DFT (PBE) predicts that SrAg4PbO4 (space group C2) has an electron band mass of 0.74 m_0.
PET-OMat-S+D3(BJ) (machine-learned potential) predicts that WMo3S5Se3 (space group Pm) has a V/N of 18.4 A^3/atom.
DFT (PBE) predicts that iron palladium (FePd) (space group P6₃/mmc, #194) has a lowest zone-centre optic mode frequency (negative when imaginary) of 66.50 cm⁻¹.
BLYP gives Ni2PdIn3 (space group Cmmm) (+2% biaxial strain in the (001) plane) a computed band gap Eg of 0.00 eV.
DFT (PBE) predicts that Sr₂Ag₂AsBi (space group P6̄m2, #187) (remark: doubtful) has a density of states N(E) averaged over approximately EF ± 0.2 eV of 0.056 states/eV per atom.
GLLB-SC predicts that MoSSe (space group P6̄m2, #187) (+2% biaxial strain in (0001), no Poisson relaxation) has a computed minimum direct band gap of 0.754 eV.
DFT (PBEsol) gives SiCO₄ (space group P2, #3) (-3.6% biaxial strain in (010), no Poisson relaxation) an average in-plane normal stress (+ tensile, − compressive) of -12.47 GPa.
DFT (PBE) predicts that PbMg₂Se₃ (space group P3̄m1, #164) (remark: doubtful) has an average high-frequency dielectric constant of 9.429 and a n∞ (orientational average) of 3.071.
DFT (PBEsol) predicts that lithium aluminum selenide (LiAlSe₂) (space group Pna2₁, #33) has a hole effective mass mh* harmonically averaged over directions of 0.700 m_0.
revPBE gives Ti₄HgPbC₂ (space group P6̄m2, #187) (biaxially strained by +1% in the (112̄0) plane) a density of states N(E) averaged over approximately EF ± 0.2 eV of 0.400 states/eV per atom.
DFT (PBEsol) predicts that rock-salt indium nitride (biaxially strained by +1.6% in the (001) plane) has a lowest zone-centre optic mode frequency (negative when imaginary) of 211.8 cm⁻¹.
r2SCAN meta-GGA gives Co₃Ta₂Si₄ (space group P3̄m1, #164) (remark: doubtful: it includes the strain energy of another functional's geometry) an E_f of -0.27 eV atom⁻¹.
DFT (PBEsol) gives CrIr₃Si₄ (space group R3, #146) a V/N of 13.1 A^3/atom.
r2SCAN meta-GGA predicts that Na₃Mn₂Ag₂O₆ (space group P3̄1m, #162) has a maximum site-projected spin moment of 3.480 μ_B.
PBEsol+D3(BJ) predicts that InGa (space group Aem2) has a density of states N(E) averaged over approximately EF ± 0.2 eV of 0.230 states/eV per atom.
DFT-LDA predicts that HfTa₂Nb₂C₅ (space group Imm2, #44) (biaxially strained by +2% in the (001) plane) has a density of states N(E) averaged over approximately EF ± 0.2 eV of 0.312 states/eV per atom.
DFT-LDA predicts that Na2Te (space group Fm-3m) (remark: doubtful: it includes the strain energy of another functional's geometry) has an energy difference ΔE with respect to the P63/mmc phase of -51.79 meV per atom.
DFT (PBEsol) predicts that rhombohedral Sb (space group R-3m) (at 4.5 GPa) has a relative volume change of -7.860 %.
MACE-MPA-0 (machine-learned potential) gives Pt₄SiGe₃ (space group Pm, #6) a lowest zone-centre optic mode frequency (negative when imaginary) of 27.22 cm⁻¹.
DFT (PBE) predicts that NbZrCrN3 (space group I4mm) (remark: not the ground state) has an E_f of -1.01 eV atom⁻¹.
rev-vdW-DF2 predicts that a sheet of GeSc2Se2Te2 has a cell parameter a of 3.914 angstrom, a mean NN distance of 2.757 angstrom, a thickness excluding van der Waals radii of 10.56 angstrom, a shortest Sc–X distance (X in the first shell) of 2.792 angstrom and a longest Sc–X distance (X = first-shell neighbor) of 2.846 angstrom.
DFT-LDA predicts that a two-dimensional crystal of Al₄Te₂SeS has an ionisation energy of 5.80 eV.
SCAN gives Sn₂GeC (space group Pmm2, #25) an E_f of 0.66 eV atom⁻¹.
PET-OMat-S (machine-learned potential) predicts that copper cobalt sulfide (CuCo₂S₄) (space group Fd3̄m, #227) (biaxially strained by -0.8% in the (001) plane) has a strain energy Es of 0.789 meV per atom and an average in-plane normal stress (+ tensile, − compressive) of -1.173 GPa.